Computed values

interstitial H in amorphous In-Sn-Zn oxide (In:Sn:Zn = 4:1:1) (mean over samples) was studied in HISS + transition-state theory with r2SCAN prefactors (remark: a learned potential made the glass; the activation energy is too high, to judge by measurements on In-Ga-Zn oxides), where its activation energy of the defect's diffusivity (charge +1, 100 to 400 °C) equals 1.37 eV.